{"formula": "NbTaAs₂P₂", "sg": "Pm", "xc": "DFT (r2SCAN)", "incompressibility [GPa]": 151}
{"formula": "Au₂TeBr₆", "sg": "R-3", "xc": "vdW-DF-cx", "incompressibility [GPa]": 28}
{"formula": "TaNb4", "sg": "C2/m", "xc": "MACE-MPA-0 (machine-learned potential)", "incompressibility [GPa]": 172}
{"formula": "Ru₂V₃", "sg": "C2/m", "xc": "DFT (PBEsol)", "incompressibility [GPa]": 263}
{"formula": "W₃Se₄", "sg": "R-3", "xc": "MACE-MPA-0 (machine-learned potential)", "incompressibility [GPa]": 28}
{"formula": "Hf₂S₃", "sg": "C2/m", "xc": "SevenNet-0 (machine-learned potential)", "incompressibility [GPa]": 90}
{"formula": "Mo8Ru", "sg": "I4/mmm", "xc": "DFT (PBEsol)", "incompressibility [GPa]": 282}
{"formula": "BaCr2O5", "sg": "Pmmn", "xc": "DFT (r2SCAN)", "incompressibility [GPa]": 74}